With r²SCAN+rVV10, we obtain for cadmium dihydroxide (P-3m1) a volumetric mass density of 5.01 g cm⁻³, a decomposition energy ΔE_d (compound minus competing phases) of -21 meV/atom and a cohesive energy of 3.53 eV per atom. In experiments on Cd(OH)2 (P-3m1), the density is 4790 kg/m³ (trigonal, 288 K).
Calculations on trigonal diyttrium dioxide sulfide with HSE06 yield a theoretical E_g^dir of 4.41 eV.
Calculations on AlHf4N3 (P63/mmc) with r²SCAN yield a current spin polarization P (majority minus minority) of 0.0 %, a minimum plasma frequency over all directions of 2.90 eV, a plasma frequency maximized over polarization directions of 3.27 eV, a resistivity–MFP product of 25.8 10⁻¹⁶ Ω m², a resistivity–mean free path product along the most favorable axis of 23.3 10⁻¹⁶ Ω m² and a resistivity × electron MFP, worst axis of 27.2 10⁻¹⁶ Ω m².
Calculations on NaHSO4·H2O (Cc) with r²SCAN yield an electronic part of the relative permittivity (ε_el) of 2.14, a lowest optical phonon frequency ω_opt(Γ) of 60 cm^-1, a maximum phonon frequency ω_max at Γ (with NAC) of 3634 cm^-1 and a mean infrared-active phonon frequency of 172 cm^-1.
With r²SCAN, we obtain for Pt2Al2Ge (P-3m1) a net magnetic moment μ of 0.00 Bohr magnetons per atom.
Calculations on BaPt2Ga2 (I4/mmm) with r²SCAN yield a heat of formation of -0.85 eV per atom.
Calculations on Cs4Ni6Sb3As3 (P-6m2) with r²SCAN+rVV10 yield an average volume per atom of 26.6 Å³/atom.
Calculations on CsRb2Au3As2 (R-3m) with r²SCAN+rVV10 yield a total (electronic + ionic) dielectric constant of 11.3.